First-principles data

monolayer HfSe$_{2}$ supported by a polar CuInP$_{2}$Se$_{6}$ monolayer, supercell √3×√3 over 1×1, rotated 30°, polar layer adapted to fit, change from the polar dipole pointing away from HfSe$_{2}$ to pointing toward HfSe$_{2}$ / optB86b-vdW (remark: not checked against measurements; sensitive to the choice of valence shells) / area-normalized energy change: -0.55 meV Å⁻²
monolayer WS$_{2}$ supported by a polar CuInP$_{2}$Se$_{6}$ monolayer, 2×2 on 1×1 supercell, polar layer strained to match, on reversing its polarization from pointing away from WS$_{2}$ to pointing toward it / optB86b-vdW (remark: not checked against measurements; sensitive to the choice of valence shells) / area-normalized energy change: -1.52 meV Å⁻²
ZrSe$_{2}$/Ga$_{2}$Se$_{3}$ heterobilayer with polar α-In$_{2}$Se$_{3}$-type Ga$_{2}$Se$_{3}$, 1×1 on 1×1 supercell, polar layer strained to match, on reversing its polarization from pointing away from ZrSe$_{2}$ to pointing toward it / rev-vdW-DF2 (remark: not checked against measurements; rough, as the gap is nearly or fully closed; sensitive to the choice of valence shells) / area-normalized energy change: 0.66 meV Å⁻²
InS monolayer with the GaSe structure on polar monolayer In$_{2}$S$_{3}$ with the α-In$_{2}$Se$_{3}$ structure, 1×1 on 1×1 cells, the polar layer strained to fit, as the polar layer's dipole switches from away from GaSe-type InS to toward it / optB86b-vdW (remark: not checked against measurements) / area-normalized energy change: 0.66 meV Å⁻² / change in electrostatic potential difference (top vacuum minus bottom vacuum): 2.783 V / change in the mean electrostatic potential at GaSe-type InS's atoms relative to the polar layer's: 1.348 V